Calculated properties

According to SCAN, Ti₂WAl₅ [#47] has a near-Fermi-level density of states (DOS, window half-width ≈ 0.2 eV) of 0.529 states/eV per atom.

According to r2SCAN-L, YSc₂Pd₃ [#123] has a near-Fermi-level density of states (DOS, window half-width ≈ 0.2 eV) of 0.645 states/eV per atom.

According to WC, Hf₄O [#221] has a near-Fermi-level density of states (DOS, window half-width ≈ 0.2 eV) of 0.723 states/eV per atom.

According to LAK, CuCdAs [#186] has a near-Fermi-level density of states (DOS, window half-width ≈ 0.2 eV) of 0.058 states/eV per atom.